First-principles data

compound  symmetry  case  method  remark  result
HfZn2Al  P4/mmm  -  DFT (PBEsol)  -  lowest zone-centre optic mode frequency (negative when imaginary) 124.0 1/cm
wurtzite GaAs  P63mc  -  GFN1-xTB (tight binding)  -  lowest zone-centre optic mode frequency (negative when imaginary) 46.44 1/cm
SnSi2Ge3  Imm2  uniaxial strain ε = -1% along [010]  SevenNet-l3i5 (machine-learned potential)  -  lowest zone-centre optic mode frequency (negative when imaginary) 74.09 1/cm
Sb2SeTe2  -  sheet, strained -1.5% along both in-plane axes  DFT (PBEsol)  -  lowest zone-centre optic mode frequency (negative when imaginary) 51.36 1/cm
Fe4GaS8  F-43m  -  PET-OMat-S (machine-learned potential)  not the ground state  lowest zone-centre optic mode frequency (negative when imaginary) 125.7 1/cm
Zn2SnGeO6  R3  -  PET-OMAD-S (machine-learned potential)  -  lowest zone-centre optic mode frequency (negative when imaginary) 114.7 1/cm
ordered NaCl0.75Br0.25  I4/mmm  +1.5% isotropic strain within the (100) plane  DFT (PBE)  -  lowest zone-centre optic mode frequency (negative when imaginary) 70.29 1/cm; direction-averaged optical dielectric constant 2.550; orientationally averaged refractive index in the long-wavelength limit 1.597
PbSc2SnO6  P4/mmm  -  PET-OMat-S (machine-learned potential)  -  lowest zone-centre optic mode frequency (negative when imaginary) -188.3 1/cm
LuTaO4  P-4m2  at 5 GPa  DFT (PBEsol)  -  lowest zone-centre optic mode frequency (negative when imaginary) -135.8 1/cm
TiAgAl2  P4/mmm  at 1.5 GPa  EAM (force field)  doubtful: it relaxed to a cell whose proportions differ from the given one's by over 8%  lowest zone-centre optic mode frequency (negative when imaginary) 123.8 1/cm
Y2In3N5  R-3m  -  MACE-MPA-0 (machine-learned potential)  -  lowest zone-centre optic mode frequency (negative when imaginary) 58.44 1/cm
LaCuZr2O6  P4/mmm  -  DFT (PBE)  -  lowest zone-centre optic mode frequency (negative when imaginary) -147.3 1/cm
Cs2TiBrI5  I4mm  -  PET-OMAD-S (machine-learned potential)  -  lowest zone-centre optic mode frequency (negative when imaginary) 17.87 1/cm
TiMo3S8  P-6m2  -  GFN1-xTB (tight binding)  doubtful: it relaxed to a cell whose proportions differ from the given one's by over 8%  lowest zone-centre optic mode frequency (negative when imaginary) 13.20 1/cm
Li2MgPb  P63/mmc  -  MACE-MPA-0 (machine-learned potential)  -  lowest zone-centre optic mode frequency (negative when imaginary) -84.17 1/cm
In2PAs  P-4m2  -  revPBE  -  lowest zone-centre optic mode frequency (negative when imaginary) 59.03 1/cm
YSc2N3  P-3m1  -  MACE-MPA-0 (machine-learned potential)  -  lowest zone-centre optic mode frequency (negative when imaginary) 151.2 1/cm
palladium disulfide  Pa-3  same cell size and shape as PdSe2  DFT (PBE)  -  lowest zone-centre optic mode frequency (negative when imaginary) 64.26 1/cm
ordered CdSe0.5Te0.5  R3m  -  DFT (r2SCAN)  -  lowest zone-centre optic mode frequency (negative when imaginary) 30.95 1/cm
GeSSe  -  sheet, same cell size and shape as SnSSe  revPBE  -  lowest zone-centre optic mode frequency (negative when imaginary) 55.25 1/cm
ScTe3  -  sheet  PET-OMat-S (machine-learned potential)  -  lowest zone-centre optic mode frequency (negative when imaginary) 20.91 1/cm
AgTl  P4/mmm  -  DFT (r2SCAN)  doubtful: it relaxed to a cell whose proportions differ from the given one's by over 8%  lowest zone-centre optic mode frequency (negative when imaginary) 76.24 1/cm
AlB5As6  P-62m  -  GFN1-xTB (tight binding)  doubtful: it relaxed to a cell whose proportions differ from the given one's by over 8%  lowest zone-centre optic mode frequency (negative when imaginary) -262.9 1/cm
BaGaGeH  P3m1  +3% biaxial strain in the (11-20) plane  PET-OMat-S (machine-learned potential)  -  lowest zone-centre optic mode frequency (negative when imaginary) 86.53 1/cm
K2Ca2AsP  P4mm  -  DFT (LDA)  -  lowest zone-centre optic mode frequency (negative when imaginary) 48.59 1/cm
NaCuSe  P4/nmm  +0.8% isotropic strain within the (110) plane  PET-MAD-S 1.6+D3(BJ) (machine-learned potential)  -  lowest zone-centre optic mode frequency (negative when imaginary) 65.92 1/cm
Hf2S3Se  -  sheet, +0.75% uniaxial strain in its plane, at right angles to a shortest lattice vector  PET-OMat-S+D3(BJ) (machine-learned potential)  -  lowest zone-centre optic mode frequency (negative when imaginary) 48.05 1/cm
NiIn3  Immm  -  DFT (PBEsol)  -  lowest zone-centre optic mode frequency (negative when imaginary) 48.43 1/cm
LiMg7  P-6m2  -  DFT (r2SCAN)  -  lowest zone-centre optic mode frequency (negative when imaginary) 105.9 1/cm
ScInN2  R-3m  +1.2% uniaxial strain along [1-100]  PET-MAD-S 1.6+D3(BJ) (machine-learned potential)  -  lowest zone-centre optic mode frequency (negative when imaginary) 154.7 1/cm
ordered PbS0.5Se0.5  R-3m  +4.5% shear deformation between [1-100] and [0001]  DFT (PBE)  -  lowest zone-centre optic mode frequency (negative when imaginary) -31.35 1/cm
GaBP2  P-4m2  -  rSCAN  -  lowest zone-centre optic mode frequency (negative when imaginary) 165.0 1/cm